| Compound | Symmetry | System | Theory | Remark | Result |
|---|---|---|---|---|---|
| AgAu | Pmma | - | v2-sregTM | - | average DOS within approximately ±0.2 eV of the Fermi level 0.280 states/eV per atom; avg. Fermi velocity v_F 11.86 10⁵ m/s |
| W4Ni3 | Cm | (010) surface, 6.6 Å film | SOGGA | doubtful: the cell's symmetry or starting geometry may have kept it from a lower structure | average DOS within approximately ±0.2 eV of the Fermi level 1.177 states/eV per atom |
| rock-salt ZrN | Fm-3m | - | WC | - | average DOS within approximately ±0.2 eV of the Fermi level 0.334 states/eV per atom; avg. Fermi velocity v_F 10.16 10⁵ m/s |
| La5SiTe4 | I4/m | - | DFT-LDA | - | average DOS within approximately ±0.2 eV of the Fermi level 0.530 states/eV per atom |